First-principles data

the product complex of the gas-phase ligand exchange ReF6 + AlCl3 → ReClF5 + AlCl2F, doublet | ωB97X-D3(BJ) | entropy relative to the separated reactants at 298 K and 1 bar: -147.5 J/(mol K) | F–Al bond length (additional bond between the reactants): 1.91 Å | Mayer bond order of the additional F–Al bond between the two reactants: 0.42 | net Hirshfeld charge on the first reactant moiety: -0.02 e | net spin population on the first reactant fragment: 0.87
hydroxylated (0001) surface of wurtzite ZnO with 5.6 bridging OH groups per nm², surface Zn atom (bonded to 3 O, and to Cl of the adsorbate; 1.3 Å below the adsorbate-free surface's top heavy atom) beside the adsorbed product of the step O-SnCl3* + H2O → O-SnCl2(OH)* + HCl (earlier: SnCl4 binds at O-H and loses Cl as HCl), adsorption density 0.92 nm⁻² | r2SCAN on r2SCAN+rVV10 geometries (remark: the slab has an unscreened polarization field; the product may have lower forms) | ground-state QTAIM charge of Zn: 1.24 e | atoms-in-molecules (AIM) charge on Zn with the core vacancy present and its charge counted: 1.82 e
H transfer from adsorbed H2O2 to adsorbed acac, giving Hacac* + OOH*, on Pt(111), Hacac: acetylacetone (enol), acac: acetylacetonate | r2SCAN+rVV10//rev-vdW-DF2 (remark: the same calculation in rev-vdW-DF2 missed its lab check; a lower minimum lies just before the saddle; the top lies below the separated reactants or products) | activation energy Ea (reference: reactants adsorbed separately): -0.18 eV
ScF3(100) at its fivefold site, ligand transfer F* + AlCl(CH3)2 → CH3* + AlFCl(CH3), which hands CH3 to a top Sc atom (originally bonded to 5 F; already with 2 CH3 in place of as many F), 1.62 nm² cell | rev-vdW-DF2//r2SCAN+rVV10 (remark: r2SCAN+rVV10 missed its lab check on barriers; a lower path may exist; other bonds change too) | activation energy of the reverse reaction, measured from the adsorbed products: 0.08 eV
monoclinic HfO2(001) sandwiched between TiN(111) electrodes, Ti atom (bonded to 3 N at 2.00 to 2.14 Å and 3 O at 2.03 to 2.17 Å; bonded to the added O; in the electrode's outer plane) at interstitial O (0.9 Å outside the electrode's outer plane) in a stack | r2SCAN ΔSCF (remark: atoms' shifts narrowly missed their lab check; one small model of the interface) | Fermi-level-referenced Ti 2p3/2 binding energy (calibrated with one measured line): 455.02 eV | ΔEB(Ti 2p) relative to the electrode-interior average without the defect: -0.19 eV
RhSi [Pnma, no. 62], dissolved Hf, rich limits from the elemental reference phases or the onset of spontaneous vacancy formation, neglecting secondary compound phases | RPBE on r2SCAN geometries (remark: the same calculation in r2SCAN missed its lab check; may not be converged with the cell's size; this route is in doubt) | Q (V_Rh mechanism, equilibrium, Rh-rich, from the most stable site): 6.78 eV | equilibrium Ea for Rh-vacancy-assisted diffusion from the ground-state site, Si-rich: 3.39 eV
reaction Al(iPr-amd)Cl* → Al(iPr-amd)* + Cl* on Al/Cu-terminated η2-CuAl(001) (axes b < c < a), iPr-amd: N,N'-diisopropylacetamidinate | harmonic transition-state theory on optB88-vdW//rev-vdW-DF2 (remark: the same calculation in rev-vdW-DF2 missed its lab check on barriers) | base-10 logarithm of the forward reaction rate constant in s⁻¹ at 200 °C: 3.2 | base-10 logarithm of the forward reaction rate constant in s⁻¹ at 300 °C: 5.2 | base-10 logarithm of the forward reaction rate constant in s⁻¹ at 400 °C: 6.7 | common logarithm of the rate constant of the back reaction in s⁻¹ per site, at 300 °C and unit coverages: 9.9
amorphous tin zinc oxide (Sn:Zn = 1:2 in atomic ratio) with interstitial hydrogen, number of atoms: 154, sample index: 3 | r2SCAN (remark: a learned potential made the glass; not checked against measurements) | ⟨E⟩ over all O sites minus E of the most stable configuration found, charge state +1: 0.72 eV | energy standard deviation across all O sites, charge +1: 0.38 eV
vitreous InGaZnO4, reaction Ga-O + H2O → Ga-OH + H-O of one molecule with one Ga-O bond, at one typical 1.84 Å bond of the attacked GaO4 unit, leaving O shared by 2 Ga and 1 Zn, its other bonds at 118° and 122° to this one | r2SCAN on r2SCAN+rVV10 geometries (remark: not checked against measurements; a learned potential made the glass; other bonds change too; the search is unsure in glasses with a metal; includes a lasting rearrangement of the glass) | relative energy ΔE of the reactant complex (free gas + empty glass = 0): 1.42 eV
gaseous CrMe2, name: dimethylchromium | binary-encounter-Bethe (BEB) theory on Hartree-Fock orbitals with an ωB97M-V threshold (remark: not checked against measurements; its ionization threshold is unsure) | electron-impact total ionization cross section (TICS) at 8 eV: 0.0288 Å² | electron-impact total ionization cross section (TICS) at 10 eV: 0.522 Å² | electron-impact total ionization cross section (TICS) at 12 eV: 1.17 Å² | electron-impact total ionization cross section (TICS) at 15 eV: 2.42 Å²
single-layer GaInSSe2 with the α-In2Se3 structure, layer sequence Se–Ga–S–In–Se from the bottom, polar AbBaC arrangement on the lattice of the polar form, which has its tetrahedrally coordinated metal below | PBEsol (remark: not checked against measurements) | energy relative to the polar phase: 11.51 meV per 5-atom cell
OH-terminated α-cristobalite SiO2(101), 4.9 single SiOH/nm², reaction O-Zr(NEtMe)3* + OH → O-Zr(NEtMe)2(OH)* + NEtMe (ligand's substitution by a radical; following O-H* + Zr(NEtMe)4 → O-Zr(NEtMe)3* + HNEtMe; the grafted Zr is bonded to one O and one OH of the surface), 1.63 nm² surface cell | r2SCAN+rVV10 (remark: not checked against measurements) | reaction energy after desorption of the gaseous product, relative to the separated reactants: -1.76 eV
inward phosphorus diffusion at Mo3Si(110) (Si-terminated), P coverage 1.5 atoms/nm², from the most stable surface site to the most stable subsurface site up to 2.15 Å deep | rev-vdW-DF2 (remark: not checked against measurements; the saddle leads to a state with a displaced host atom) | energy barrier for the entire pathway, neglecting zero-point vibrational energy: 2.96 eV | ZPE correction to the activation energy: 0 eV | attempt frequency at 300 °C: 1.6e+12 s⁻¹
B diffusion along the coincidence interface of Rh(111) with Ta-terminated WC-type TaN(0001), matched at 16:13 surface cells, rotated by 13.9°, TaN strained by 1.5% and 1.5% | PBEsol (remark: the same calculation in r2SCAN missed its lab check; an idealized interface) | relative stability of substitutional B (energy above the lowest-energy B state there): 0.89 eV | relative stability of the B interstitial (energy above the lowest-energy B state there): 0.00 eV
the reaction C2H5* → CH3CH* + H* on Al-terminated Ni2Al3(10-11) | harmonic transition-state theory on optB88-vdW//rev-vdW-DF2 (remark: the same calculation in rev-vdW-DF2 missed its lab check on barriers) | base-10 logarithm of the forward reaction rate constant in s⁻¹ at 200 °C: -2.1 | base-10 logarithm of the forward reaction rate constant in s⁻¹ at 300 °C: 0.5 | base-10 logarithm of the forward reaction rate constant in s⁻¹ at 400 °C: 2.3 | common logarithm of the rate constant of the back reaction in s⁻¹ per site, at 300 °C and unit coverages: -0.4
bilayer of GaSe-type GaInS2 (S-Ga-In-S from the bottom) on SnS2 sliding from AbC AccA to AbC BaaB stacking, site letters run upward, cations lowercase and anions uppercase, layers constrained to equal in-plane lattice constants | optB86b-vdW (remark: not checked against measurements; this method probably binds layers somewhat too strongly) | interlayer binding energy (in AbC AccA stacking): 19.31 meV/Å² | ΔEs per unit cell, starting from AbC AccA stacking: 17.64 meV per unit cell | areal sliding barrier from AbC AccA stacking: 1.491 meV/Å^2 | per-cell sliding energy barrier out of AbC BaaB stacking: 15.15 meV per unit cell
BN [F-43m], Si on B's site next to a vacancy of B, charge +1, spin 3/2, about Cs symmetry, nucleus: Si with 4 N at 1.65 to 1.71 Å, part of the defect, 4.03 Å from the atom with the most spin | DD-PBE0 on HSE06 geometries | spin density integrated over the atom's Voronoi cell: 0.003 electrons
a-InGaZnO (In:Ga:Zn = 3:1:1), O atom (bonded to 4 In at 2.14 to 2.41 Å), no defects, quench #6 | r2SCAN (remark: such values missed their lab check; a learned potential made the glass) | ¹⁷O quadrupolar coupling constant C_Q: 3.43 MHz | quadrupolar asymmetry: 0.87
α-Al2O3, complex of a lanthanum-for-aluminum substitution and a carbon-for-oxygen substitution (La(Al)–C(O)), charge +1, spin 1/2, about C1 symmetry, nucleus: O with 3 Al at 1.82 to 2.14 Å, 2.35 Å from the atom with the most spin | HSE06 (remark: this charge is never the stable one) | oxygen-17 hyperfine interaction tensor eigenvalue closest to zero: -67.5 MHz | oxygen-17 hyperfine interaction tensor eigenvalue with the middle absolute value: -68.1 MHz | ¹⁷O principal hyperfine coupling constant (largest in magnitude): -131 MHz | core-polarization contribution to the ¹⁷O isotropic hyperfine coupling constant: 16.6 MHz
third transition state in the aqueous oxidation of the Si-Si bond of SiH2(OH)-SiH3 (a cluster model of silicon) by H2O2 with HCl, 3 further explicit waters, etchant at 1 mol/L, its parts already together, multistep oxidation; at this point: 2 Si-O bonds form, Si-Si breaks, O-O breaks and H transfer | ωB97M-V/SMD//B3LYP-D4 | Wiberg bond index of the Si–Si bond to the leaving group: 0.70 | partial charge on the central Si from IAO population analysis: 0.95 e | IAO atomic charge on the departing Si atom: 0.40 e | Wiberg bond order of the Si–O bond being formed: 0.07
freestanding (112)-oriented tetragonal HfO2 (P42/nmc) thin film with a thickness of 8 cation layers, (a, b, c) = (3.6, 3.6, 5.2) Å for indexing, 2:1 F-for-O exchange on both faces, 3 O replaced per face per 36 Å² cell | r2SCAN+rVV10 (remark: not checked against measurements; it may have no barrier to the lower form; only metastable) | relaxation of the metal-layer spacing d_1,2 compared with the bulk crystal (first layer on the side with the higher vacuum energy level): -5.7 % | relaxation of the metal-layer spacing d_2,3 compared with the bulk crystal (first layer on the side with the higher vacuum energy level): 9.7 % | relaxation of the metal-layer spacing d_3,4 compared with the bulk crystal (first layer on the side with the higher vacuum energy level): -0.7 % | relaxation of the metal-layer spacing d_4,5 compared with the bulk crystal (first layer on the side with the higher vacuum energy level): -3.9 % | relaxation of the metal-layer spacing d_5,6 compared with the bulk crystal (first layer on the side with the higher vacuum energy level): 3.9 % | relaxation of the metal-layer spacing d_6,7 compared with the bulk crystal (first layer on the side with the higher vacuum energy level): 0.6 %
reaction SiH3Cl* → SiH2Cl* + H* on Si-terminated tetragonal MoSi2(112) precovered with 4.0 PF3 per nm², surface cell area 1.24 nm² | harmonic transition-state theory on RPBE//rev-vdW-DF2 (remark: the layer has a lower arrangement that the search missed; the search may have missed a lower arrangement of the layer) | common logarithm of the reaction probability per surface collision from the gas phase at 300 °C, layer blocking not included: -12.4
GaSb [F-43m, no. 216], interstitial O at the Ga core of the 30° Shockley partial, Burgers vector 1/6⟨112⟩, line along ⟨110⟩, glide plane (111), core structure: glide set, with its core atoms paired along the line, one defect per 17.3 Å of line | HSE06 on r2SCAN geometries (remark: the same calculation in r2SCAN missed its lab check in Si; an electronic state is unsure) | Eb to the dislocation (Eb > 0 attractive), EF − E_VBM = 0.1 eV: 1.06 eV | Eb to the dislocation (Eb > 0 attractive), EF − E_VBM = 0.69 eV: 1.06 eV
vacant O site near the boundary between non-crystalline HfO2 and non-crystalline SiO2 (model 2), 1.0 Å into the amorphous HfO2 from interface 1, total charge +2, reaction: H in the O vacancy + H on a nearby anion → the vacancy + H2 | r2SCAN + harmonic transition-state theory (remark: one path at one site in one model; only H's modes are counted; no tunnelling; not checked against measurements) | reverse H/D kinetic isotope effect at 125 °C: 2.3 | reverse H/D kinetic isotope effect at 400 °C: 2.0
m-ZrO2, complex of an yttrium-for-zirconium substitution and a magnesium-for-zirconium substitution (Y(Zr)–Mg(Zr)), charge 0, spin 1/2, about C1 symmetry, nucleus: O with 1 O at 1.32 Å, 1 Mg at 2.30 Å and 1 Zr at 2.32 Å, with the most spin | PBEsol on HSE06 geometries (remark: the sign means little, as η is near 1) | ¹⁷O nuclear quadrupole coupling e²Qq/h: 13.6 MHz
interstitial In near the interface of amorphous HfO2 on amorphous In3GaZn2O8, 0.7 Å into the amorphous In3GaZn2O8 from interface 1, bonded to 5 O at charge +3, bonded to 1 Hf + 3 O + 1 Zn at charge +1 | HSE06 (remark: one site in one model; this method missed its lab check) | isotropic 115In hyperfine parameter at the most spin-polarized atom in charge state +2: 6772.5 MHz
wurtzite AlN with Mg and Hf substituting for 25% and 25% of all cations, respectively, and successively filling neighboring (0001) planes, Al24Mg12Hf12N48 periodic cell, no epitaxial constraint, relaxed lattice, free of domain walls | PBEsol (remark: not checked against measurements) | e33: 1.55 C m⁻² | e31: -0.50 C m⁻² | e15: -0.42 C m⁻² | piezoelectric modulus e31,f of a laterally clamped film: -1.31 C m⁻²
a-InGaZnO (In:Ga:Zn = 1:4:1), O atom (bonded to 2 In and 2 Ga at 1.97 to 2.17 Å), no defects, quench #4 | r2SCAN (remark: such values missed their lab check; a learned potential made the glass; the sign means little, as η is near 1) | ¹⁷O quadrupolar coupling constant C_Q: 1.61 MHz | quadrupolar asymmetry: 1
Ge(100)-(2×1), with one H on each dimer atom, after replacing 0.8 H per nm² by Cl, removal of one surface atom as GeCl(g), 1.28 nm² cell | r2SCAN+rVV10 (remark: not checked against measurements; an upper bound) | energy of removal at the most favourable site found, using surface ligands where any are needed: 5.12 eV
substoichiometric antipolar Pbca ZrO2 missing 1.56% of its oxygen atoms, with the vacancies uncompensated, lattice-matched to the (001) plane of the polar phase at +2% biaxial strain, in its own lowest-energy orientation, Zr32O63 supercell | r2SCAN+rVV10 (remark: not checked against measurements) | energy difference from the polar Pca2_1 film, E − E_film(Pca2_1): -18.9 meV per formula unit
Ta substituting for Al at the Σ3 (111)[1-10] symmetric tilt grain boundary in CsCl-type NiAl, 3.52 solute atoms per nm² | LAK + Landauer transport (remark: the same calculation in r2SCAN missed its lab check on pure metals' clean boundaries; may not be converged) | ΔγGB (specific resistance change from the clean GB): 0.88 fΩ m² | RA product: 1.60 fΩ m² | 1 − T̄ (T̄ = mean electron transmission probability): 63.3 % | Landauer conductance per unit area: 0.3961 ×10¹⁵ S/m²
amorphous In-Ga-Zn oxide (In:Ga:Zn = 2:1:2), In atom (bonded to 6 O at 2.10 to 2.33 Å), defect-free, quenched sample 6 | HSE06 on r2SCAN geometries (remark: such values missed their lab check, which had only other elements; a learned potential made the glass) | ¹¹⁵In NMR quadrupolar coupling parameter C_Q: 227 MHz